- intermediate in H3O⁺-mediated acid hydrolysis of the Ga-As bond of GaCl2(H2O)-AsH2, a GaAs cluster model, in aqueous solution, 3 further explicit waters, etchant at 1 mol/L, hydrolysis; at this point: with the bond whole and no new group other than water on the metal: ωB97M-V/SMD//B3LYP-D4 Ga-As Wiberg bond order (bond to the leaving group) 0.60, intrinsic atomic orbital charge on the leaving As 0.37 e